Calculated properties

r2SCAN meta-GGA gives the (211) face of ZnMgGe2P4 (I-4) a surface energy σ of 0.93 J/m^2.
r2SCAN meta-GGA gives the (110) surface of Cd2Sn2Sb3P (C2) a surface energy σ of 0.49 J/m^2.
r2SCAN meta-GGA gives HgRh2Ca5 (I4/mcm) a rigidity modulus of 16 GPa and a Young's modulus (Y) of 43 GPa.
r2SCAN meta-GGA predicts that Rh4Tm5Ge10 (P4/mbm) has a compression modulus of 121 GPa.